Formula, Space group, Case, Theory, Remark, Result
B4 ZnO, -, "N_O-V_Zn pair, charge 0, spin 1/2, about C1 symmetry, nucleus: Zn with 4 O at 1.94 to 2.06 Å, 2.89 Å from the atom with the most spin", HSE06, this charge is never the stable one, zinc-67 nuclear quadrupole coupling constant (NQCC) 20.8 MHz; asymmetry parameter η 0.52; atomic spin population (Voronoi partitioning) 0.004 electrons; net p-electron spin within the atom's projector augmented-wave sphere 0.001 electrons; d contribution to the site's PAW-sphere spin magnetisation 0.002 electrons
InGaZnO4, P2/m, "Sn_In-V_Zn pair, Ga and Zn ordered in rows, charge 0, spin 1/2, on the In site with 6 O at a mean 2.19 Å, about C1 symmetry, nucleus: Zn with 4 O at 1.97 to 1.99 Å, 1.99 Å from the atom with the most spin", HSE06, this charge is never the stable one, zinc-67 nuclear quadrupole coupling constant (NQCC) 10.7 MHz; asymmetry parameter η 0.37; atomic spin population (Voronoi partitioning) 0.001 electrons; net s-electron spin within the atom's projector augmented-wave sphere -0.004 electrons; net p-electron spin within the atom's projector augmented-wave sphere -0.006 electrons; d contribution to the site's PAW-sphere spin magnetisation 0.010 electrons